DFT results

PBEsol predicts that Zr2N2O [I4/mmm] (remark: without LO-TO splitting) has a maximum zone-center phonon frequency (no LO-TO splitting) of 753 cm-1. PBEsol gives Pt2NiNb [Pmmn] (remark: without LO-TO splitting) a maximum zone-center phonon frequency (no LO-TO splitting) of 220 cm-1. When TeO2 (P41212) is measured, the static permittivity is 23.4 (single crystal, 298 K). N12 predicts that gamma-TeO2 has an εs of 15. r2SCAN predicts that MgGeAsP [I2_12_12_1] has a calculated energy gap of 1.6 eV. In the lab, unstrained AuAgS (petrovskaite) shows a density of 9.44 g/cm³ (X-ray density). r²SCAN+D3(BJ) gives AuAgS [P2_1/m] ((100) plane strained biaxially by -2%) a lattice parameter a of 4.120 Å, a b of 5.838 Å, a lattice parameter c of 5.631 Å, a crystal density of 8.626 g/cm3, an avg. NN distance rNN of 2.400 Å and a minimum first-shell distance around Ag of 2.505 Å. r2SCAN predicts that GaBNP [Pmc2_1] has a lattice parameter a of 3.232 Å, a b of 5.681 Å, a lattice parameter c of 5.151 Å, a crystal density of 4.408 g/cm3, an avg. NN distance rNN of 1.798 Å and a minimum first-shell distance around B of 1.600 Å. PBEsol+DMFT predicts that CrGa2Se4 [P-3m1] has a largest paramagnetic-state d-shell local moment at long times of 3.996 μ_B and a largest instantaneous d-electron local moment of 4.114 μ_B. PBEsol predicts that WCd2MgO6 [R3] has a lowest zone-centre optic mode frequency (negative when imaginary) of 39.33 cm-1, an orientationally averaged electronic relative permittivity εr,∞ of 5.525, an orientationally averaged refractive index in the long-wavelength limit of 2.350 and an optical anisotropy Δn (ne − no) of -0.040. HSE06 predicts that InPt2 [P-1] has a cell volume per atom of 17 Å^3/atom. SevenNet-l3i5+D3(BJ) (machine-learned potential) gives Al2CdZnBr8 [P1] (remark: without LO-TO splitting) a maximum zone-center phonon frequency (no LO-TO splitting) of 427 cm-1. r²SCAN-L predicts that CdK2SiSe4 [I-4] has a formation energy from the elements of -1.0 eV atom⁻¹. r2SCAN predicts that MoMgN2 [P6_3/mmc] has a lowest zone-centre optic mode frequency (negative when imaginary) of 123.4 cm-1, a κl,avg (300 K) of 54.01 W m-1 K-1, a lattice thermal conductivity κ⊥ (normal to c) at 300 K of 65.96 W m-1 K-1, a κL,c(300 K) of 30.12 W m-1 K-1 and a Tr(κL)/3 at 300 K with zero isotopic mass variance of 66.02 W m-1 K-1.